First-principles data

crystal, symmetry, measured, functional, result
HfAg2Ba2Se5, No. 12, -, r2SCAN+rVV10, calculated minimum direct band gap 0.80 eV
GeSb2Te4, No. 160, "GeSb2Te4 (stable, layered, R-3m): density = 6.467 g/cm³ (calculated from lattice parameters)", HSE06+D3, calculated minimum direct band gap 0.22 eV; calculated band-gap energy (incl. SOC) 0.00 eV; density ρ 6.62 g/cm³; formation energy with respect to competing phases 9 meV per atom
Hg2CdTe2S, Cmc21, -, hybrid DFT (HSE06), calculated minimum direct band gap 0.66 eV; calculated band-gap energy (incl. SOC) 0.47 eV
pyrite-type ZnSe2, No. 205, -, hybrid DFT (HSE06), calculated minimum direct band gap 1.95 eV; calculated band-gap energy (incl. SOC) 1.65 eV